NbP (P63/mmc), started as wurtzite by PBE => relative total energy (I41md phase taken as zero) 449.4 meV per atom